r2SCAN meta-GGA gives a Zn atom (bonded to 4 O; to 5 O without the defect; 2.07 Å from the defect) at an O vacancy with one H 3.9 Å away (charge +1; as H on metal; the missing O was bonded to 1 In and 3 Zn; the metals nearest to the vacant site are Zn at 2.0 Å, Zn at 2.1 Å, Zn at 2.4 Å, In at 2.5 Å and In at 3.0 Å) in amorphous 3:1:1 indium-gallium-zinc oxide (remark: not checked against measurements; a learned potential made the glass; without the cell's charged background, about 0.2 eV higher per unit of positive charge; with the core hole its sign may differ) an initial-state Zn 1s core-level shift (CLS) from the mean Zn binding energy in the defect-free film of 0.71 eV and an initial-state Zn 1s core-level binding energy shift relative to the same atom in the defect-free structure of 0.57 eV.

HSE06-D3(BJ)//r2SCAN+rVV10 gives the reaction Zr(OiPr)* + 3 F* → ZrF3(OiPr)(g) at the added Zr atom (originally bonded to 6 F) on β-ZrF<sub>4</sub>(100) plus one ZrF<sub>4</sub> formula unit (periodic surface cell, 1.54 nm² in area) (remark: not checked against measurements) an energy change on desorption of the etch product of 1.91 eV.

RPBE on r2SCAN geometries predicts that Cd migration by the vacancy mechanism in RhAl in Pm-3m (on Al's site, paired with a vacancy of Al) (remark: not checked against measurements; activation energies built on it missed their lab check) has a 3D migration barrier of 1.93 eV and an E<sub>saddle</sub>,max (solute hops) − E<sub>min</sub> (solute–vacancy pair) of 1.93 eV.

ωB97X-D3(BJ) predicts that the reaction of WH(O)F<sub>3</sub> with H<sub>2</sub> to form WH<sub>2</sub>(O)F<sub>2</sub> and HF in the gas phase has a length of the reacting W–F bond in the first reactant of 1.85 angstrom, a BO_Mayer(W–F) of the reacting bond in reactant 1 of 1.03, a Hirshfeld atomic charge on tungsten in reactant 1 of 0.90 e, an interatomic distance of the second reactant's H–H bond involved in the reaction of 0.76 angstrom and a H-H Mayer bond order (reacting bond, second reactant) of 1.00.

HSE06-D3(BJ)//r2SCAN+rVV10 gives the etch step (*Ge)3Ge(OH) + H2O(g) + NH3(g) → (*Ge)2Ge(OH)2 + *GeH + NH3(g) (H2O breaking the Ge-Ge back bond, with NH3 as the proton's relay) on Ge(111), with one H on each top Ge atom (1.25 nm² cell) (remark: r2SCAN+rVV10 missed its lab check on barriers) an E<sub>a</sub> (from the adsorbed state) of 2.68 eV, a saddle-point energy relative to the separated-reactant asymptote of 1.79 eV and a reverse barrier height measured from the adsorbed product state of 1.17 eV.

harmonic transition-state theory on RPBE//rev-vdW-DF2 gives the elementary step NbI<sub>5</sub>* → NbI<sub>4</sub>* + I* on the I-precovered (5.2 per nm²) Si-terminated NbSi<sub>2</sub>(10-12) surface (slab area 1.53 × 10⁻¹⁴ cm² per cell) (remark: it may split as it lands; only an estimate, as no saddle converged; may be too fast, as any rise to the separated fragments isn't counted; the reactant is unbound in this method, so this means little) a log10(k<sub>1</sub>/s⁻¹), forward step, T = 200 °C of 13.0, a log10(k<sub>1</sub>/s⁻¹), forward step, T = 300 °C of 13.1 and a log10(k<sub>1</sub>/s⁻¹), forward step, T = 400 °C of 13.1.

LAK on r2SCAN geometries gives F-43m AlP with [Cd_Al] = 1.5×10²¹ cm⁻³ (6.25% of Al sites) (periodic charge-neutral doping, pristine r2SCAN lattice constants, SOC not included) (remark: not checked against measurements) an rms hole–impurity matrix element times supercell volume at momentum transfer 0.81 Å⁻¹, 0.16 eV from the band edge of 120 eV Å³.

optB88-vdW//rev-vdW-DF2 gives the reaction (CH3)2NNH2* → N(CH3)2* + NH2* on Ru(0001) precovered with 1.9 (MeCp) per nm² (slab area 1.59 × 10⁻¹⁴ cm² per cell) (remark: the same calculation in rev-vdW-DF2 missed its lab check on clean surfaces' barriers) an activation energy from the adsorbed reactant of 0.28 eV.